Simulation summary

compound  symmetry  system  method  remark  result
Mg3CdTe4  P-43m  Ir_Cd defect, ordered compound, μi set to the pure elements  rev-vdW-DF2 with HSE06 band edges  not checked against measurements  formation energy with Fermi level in mid gap 3.49 eV; most stable charge with Fermi level in mid gap 0.00 e
rhombohedral LaAlO3  -  B_La defect, using elemental reference phases for the atomic chemical potentials  r²SCAN with HSE06 band edges  a lower state may be missing; not checked against measurements  formation energy with Fermi level in mid gap 6.20 eV; most stable charge with Fermi level in mid gap 0.00 e
HfSiO4  I41/amd  Cd on Hf's site, with the pure elements as reservoirs  hybrid DFT (HSE06)  a hybrid suits this metal reservoir poorly; not checked against measurements  formation energy with Fermi level in mid gap 8.05 eV; most stable charge with Fermi level in mid gap -2 e; formation energy with Fermi level at valence band top (charge 0) 13.27 eV; formation energy with Fermi level at valence band top (charge -2) 15.29 eV
zinc blende ZnS  -  Co_Zn defect, using elemental reference phases for the atomic chemical potentials  hybrid DFT (HSE06)  a hybrid suits this metal reservoir poorly; not checked against measurements  formation energy with Fermi level in mid gap 0.08 eV; most stable charge with Fermi level in mid gap 0.00 e; formation energy with Fermi level at valence band top (charge 0) 0.08 eV; formation energy with Fermi level at valence band top (charge -1) 3.11 eV
HfO2  P42/nmc  vanadium dopant on a hafnium site, using elemental reference phases for the atomic chemical potentials  r²SCAN with HSE06 band edges  not checked against measurements  formation energy with Fermi level in mid gap 3.94 eV; most stable charge with Fermi level in mid gap -1 e
Al7BN8  Cm  Be_Al defect, ordered alloy, Wyckoff position 4b coordinated by 4 N atoms at 1.90 Å on average, using elemental reservoirs  r²SCAN with HSE06 band edges  not checked against measurements  formation energy with Fermi level in mid gap 1.70 eV; most stable charge with Fermi level in mid gap -1 e
B1 PbSe  -  Si_i defect, using elemental reference phases for the atomic chemical potentials  hybrid DFT (HSE06)  a lower state may be missing; not checked against measurements  formation energy with Fermi level in mid gap 1.66 eV; most stable charge with Fermi level in mid gap 4 e; formation energy with Fermi level at valence band top (charge +4) 0.22 eV; formation energy with Fermi level at valence band top (charge +2) 1.18 eV
As2Se3  C2/m  Er on As's site, on the 4i site with 6 Se neighbours at a mean 2.68 Å, with the pure elements as reservoirs  rev-vdW-DF2 with HSE06 band edges  the guest's 4f shell is frozen; not checked against measurements  formation energy with Fermi level in mid gap -4.00 eV; most stable charge with Fermi level in mid gap 0.00 e
InAl3P4  P-43m  Ir_In defect, ordered compound, μi set to the pure elements  rev-vdW-DF2 with HSE06 band edges  not checked against measurements  formation energy with Fermi level in mid gap 1.90 eV; most stable charge with Fermi level in mid gap 0.00 e
BiSbTe3  P2/m  Sr_Sb defect, ordered compound, μi set to the pure elements  r²SCAN+rVV10 with HSE06 band edges  an unsure finite-size correction; not checked against measurements  formation energy with Fermi level in mid gap -3.28 eV; most stable charge with Fermi level in mid gap -1 e
Zn4SeS3  P-43m  Ti_Zn defect, ordered compound, μi set to the pure elements  hybrid DFT (HSE06)  a hybrid suits this metal reservoir poorly; not checked against measurements  formation energy with Fermi level in mid gap -0.46 eV; most stable charge with Fermi level in mid gap 1 e; formation energy with Fermi level at valence band top (charge +2) -2.51 eV; formation energy with Fermi level at valence band top (charge +1) -1.98 eV; formation energy with Fermi level at valence band top (charge 0) -0.25 eV
Ga3AlP4  P-43m  Nb_Ga defect, ordered compound, μi set to the pure elements  r²SCAN with HSE06 band edges  not checked against measurements  formation energy with Fermi level in mid gap 1.62 eV; most stable charge with Fermi level in mid gap 0.00 e
Ge4Se3S  P-1  Na on Ge's site, an ordered alloy, on the 2i site with 1 S + 2 Se neighbours at a mean 2.53 Å, with the pure elements as reservoirs  r²SCAN+rVV10 with HSE06 band edges  not checked against measurements  formation energy with Fermi level in mid gap -1.84 eV; most stable charge with Fermi level in mid gap -1 e
antiferroelectric PbZrO3  -  Gd_Pb defect, site 4h, CN = 8 (O), ⟨d⟩ = 2.73 Å, elemental chemical-potential references  r²SCAN with HSE06 band edges  the guest's 4f shell is frozen; not checked against measurements  formation energy with Fermi level in mid gap -5.75 eV; most stable charge with Fermi level in mid gap 1 e
Si2CN4  Aea2  Pb on Si's site, with the pure elements as reservoirs  r²SCAN with HSE06 band edges  not converged with the cell's size; not checked against measurements  formation energy with Fermi level in mid gap 5.58 eV; most stable charge with Fermi level in mid gap -2 e
2H-MoTe2  P63/mmc  Ba_Mo defect, using elemental reference phases for the atomic chemical potentials  r²SCAN+rVV10 with HSE06 band edges  not converged with the cell's size; not checked against measurements  formation energy with Fermi level in mid gap 2.01 eV; most stable charge with Fermi level in mid gap -1 e